Simulation summary

Formula; Space group; Case; Theory; Remark; Result
Hf2TaSSe5; Cm; two-dimensional (2D) nanosheet, N = 2 layers; BEEF-vdW; -; mean density of states in a window of roughly ±0.2 eV centred on EF 0.330 states/eV per atom
Rb2TeAt6; I4/m; -; HSE06; -; cell volume per atom 48.5 A^3/atom
Hf2TiWNi2Si6; Cm; -; PBEsol; -; cell volume per atom 14.5 A^3/atom
pyrite-type MgSe2; -; -; PBEsol; -; "theoretical largest gap near EF 1.607 eV; theoretical energy separation between the highest filled and lowest empty states 1.607 eV"
HfSn3S7Se; R3m; -; r²SCAN; -; "lattice parameter along the a axis 7.467 Å; lattice parameter c 18.00 Å"
ScHf5N6; C2/m; neutral Sc antisite on the Hf site (site 2 of 3), 36-atom supercell; r²SCAN; -; "average outward displacement of the defect's nearest neighbors 0.006 Å; displacement d_max of the most displaced host atom 0.023 Å"
Au3SbBi2; -; (100)-oriented film, thickness ≈ 14 Å, indexed as {11-20} in the underlying hexagonal cell, As substituted for the outermost Bi; r²SCAN; -; mean density of states in a window of roughly ±0.2 eV centred on EF 0.397 states/eV per atom
Zr10ZnCdPb6; P-31m; -; LDA; doubtful: it includes the strain energy of another functional's geometry; heat of formation -0.39 eV atom⁻¹
Pd7SnGe2; I4/mmm; (100) facet, d_slab = 6.0 Å; PET-MAD-S 1.6 (machine-learned potential); -; γ_surf 1.38 J m-2
ZrSHBr; -; neutral Br vacancy in a sheet, 48-atom supercell; HISS; doubtful; theoretical largest gap near EF 1.273 eV
Cs2InCrI2Cl4; I4/mmm; -; HSE06; -; "density 3.794 g cm⁻³; ⟨dNN⟩ 2.827 Å; lattice parameter along the a axis 7.755 Å; lattice parameter c 12.06 Å; avg. NN distance (Cl) 2.365 Å; avg. NN distance (I) 2.778 Å"
CuIn2; Fm-3m; -; r2SCAN+D3(BJ)-ATM+SOC; -; theoretical VBM–CBM gap 0.00 eV
Ru2NiGeSi2; P4/mmm; (110) facet, d_slab = 8.4 Å; vdW-DF2; doubtful: it includes the strain energy of another functional's geometry; γ_surf 0.34 J m-2
Mg3HfTiMnN6; C2; -; r²SCAN; -; bulk modulus B0 209 GPa
LaGa6; P4/nbm; substitutional In impurity at the Ga site (5-fold site), 1-in-24 replacement; r2SCAN+SOC; -; mean density of states in a window of roughly ±0.4 eV centred on EF 0.231 states/eV per atom
Ti3Ni3GeSi2; P-62m; (10-10) surface, 21.0 Å film; vdW-DF2; -; electron work function 3.97 eV